[HSE06] NiWO4 [P2/c], Cl_O center (next to 1 Ni and 2 W), site fraction 1/16 (remark: not the ground state): substitutional energy = 3.37 eV
[HSE06] Co2Al5 [P6_3/mmc], vanadium atom occupying an Al lattice site (next to 6 Al and 6 Co), site fraction 1/20: substitutional energy = 0.77 eV
[HSE06] Mg7Sb [Fm-3m], Cd_Mg center (next to 12 Mg), site fraction 1/28 (remark: doubtful: it includes the strain energy of another functional's geometry): substitutional energy = -0.42 eV
[r2SCAN] trigonal BaSi2, Ta_Ba center, site fraction 1/9: substitutional energy = 3.18 eV
[r2SCAN] Sc3InAl3N7 [Cm], Zr_Sc center (site 3 of 3), site fraction 1/9: substitutional energy = 1.41 eV
[r2SCAN] Pd3In7 [Im-3m], Sb substituting for Pd, 1 in 12 (remark: doubtful): substitutional energy = 2.58 eV
[vdW-DF3-opt1] SrPdP [P6_3/mmc], As_P center, site fraction 1/8: substitutional energy = 0.16 eV
[PBEsol] Ti3ZnN [Cmcm], C_N center, site fraction 1/6: substitutional energy = 2.23 eV